Computed values

Mg2Mn3AlSe8 [R-3m, rhombohedral], ε_biax = +2% in the (11-20) plane / MACE-MPA-0 (machine-learned potential) / total energy per atom referenced to zero strain: 5.327 meV per atom / average in-plane stress (tensile positive): 1.832 GPa
TbRhSi3 [I4mm, tetragonal], ε_biax = +1.5% in the (001) plane / CHGNet 0.3.0 (machine-learned potential) / total energy per atom referenced to zero strain: 2.014 meV per atom / average in-plane stress (tensile positive): 1.170 GPa